With r2SCAN+D4, we obtain for tetragonal BiOBr a highest phonon at Γ with LO-TO splitting of 525 cm⁻¹.

Calculations on cubic SrTiO3 [Pm-3m] with GGA-PBE yield a highest phonon at Γ with LO-TO splitting of 731 cm⁻¹.

Calculations on pyrope garnet Mg₃Al₂Si₃O₁₂ with PBE0 yield a highest phonon at Γ with LO-TO splitting of 1075 cm⁻¹.

With BLYP, we obtain for inverse spinel NiFe2O4 [Imma] (remark: the same as without the splitting, since it is a metal in BLYP) a highest phonon at Γ with LO-TO splitting of 574 cm⁻¹.

When CaS (Fm-3m) is measured, the zone-centre LO phonon is 342 cm⁻¹. Calculations on rock-salt CaS with HSE06+D3 yield a highest phonon at Γ with LO-TO splitting of 367 cm⁻¹ and a LO phonon at Γ of 367 cm⁻¹.

Calculations on tetragonal YPO₄ with revPBE yield a highest phonon at Γ with LO-TO splitting of 1120 cm⁻¹.

With revPBE+D3, we obtain for CdI2-type ZrSe₂ (remark: the same as without the splitting, since it is a metal in revPBE+D3) a highest phonon at Γ with LO-TO splitting of 257 cm⁻¹.

With r2SCAN+D4, we obtain for tetragonal Na₃SbS₄ [P-42₁c, tetragonal] a highest phonon at Γ with LO-TO splitting of 404 cm⁻¹.